Calculated properties

We ran r2SCAN molecular dynamics on the recoil ejection of Cl from the surface of β-Si3N4(0001) with 6.0 Cl and 6.0 NH per nm² (single trajectory, topmost Cl bonded to 1 surface Si atom and given 5.867 eV of kinetic energy along the outward normal, 1.50 nm² supercell, T = 0 K) (remark: the fragment may still share charge with the slab where its flight was stopped) and found that its restoring force on Cl at 10.3 fs is 2.67 eV/Å, its restoring force on Cl at 20.8 fs is 2.40 eV/Å, its restoring force on Cl at 32.8 fs is 1.83 eV/Å, its restoring force on Cl at 46.3 fs is 1.24 eV/Å and its restoring force on Cl at 64.3 fs is 0.52 eV/Å. We ran r2SCAN molecular dynamics on the recoil ejection of Cl from the surface of chlorinated monoclinic HfO2(-111), with 2.3 terminal Cl and 6.9 bridging Cl per nm² (single trajectory, topmost Cl bonded to 1 surface Hf atom and given 5.187 eV of kinetic energy along the outward normal, 1.31 nm² supercell, T = 0 K) (remark: the fragment may still share charge with the slab where its flight was stopped) and found that its restoring force on Cl at 9.99 fs is 2.14 eV/Å, its restoring force on Cl at 21.66 fs is 1.90 eV/Å, its restoring force on Cl at 35.19 fs is 1.44 eV/Å, its restoring force on Cl at 48.19 fs is 1.08 eV/Å and its restoring force on Cl at 65.8 fs is 0.63 eV/Å. When the recoil ejection of Cl from the surface of Si(100)-(2×1), with one H on each dimer atom, then modified (H replaced by Cl: 3.4 per nm²) (kick along the outward normal to the Cl atom, which has 1 Cl-Si bond to the surface and is outermost, 1.18 nm² cell at 0 K, one trajectory after a recoil of 5.028 eV) is calculated with r2SCAN molecular dynamics, the restoring force on Cl at 10.18 fs is 2.63 eV/Å, the restoring force on Cl at 22.56 fs is 2.33 eV/Å, the restoring force on Cl at 37.96 fs is 1.81 eV/Å, the restoring force on Cl at 55.56 fs is 1.06 eV/Å and the restoring force on Cl at 79.76 fs is 0.42 eV/Å.